YScTaNbO8 in P2, +1% uniaxial strain along [100] by r2SCAN → V/N 12.2 Å³/atom
Zr5NbC5 in C2/m, +1.5% uniaxial strain along [001] by HSE06 → calculated band gap 0.00 eV
Cu2ZrS3 (copper zirconium sulfide) in Cc by WC (remark: doubtful: it includes the strain energy of another functional's geometry) → enthalpy of formation -0.83 eV atom⁻¹
PbCoC2O6 in R-3m by SevenNet-l3i5 (machine-learned potential) → B_0 83 GPa